Simulation summary

| crystal | case | theory | remark | infrared intensity (per cell, field normal to the surface) [km/mol] |
|---|---|---|---|---|
| α-cristobalite SiO2(101) slab bearing 4.9 single silanols (≡Si-OH) per square nanometer of surface | band of the rock of CH3 bonded to N (mixed with the antisymmetric deformation of CH3 bonded to N; the highest in wavenumber of 3 such; 3 modes per cell) at the reacting site after the step B-O-H* + Hf(NMe2)4 → B-O-Hf(NMe2)3* + HNMe2 (earlier: BCl3 binds at O-H and loses Cl as HCl, then H2O replaces the grafted group's Cl with OH, releasing HCl (twice)), cell area 1.6 nm² | rev-vdW-DF2 | not checked against measurements; the product may have lower forms | 28 |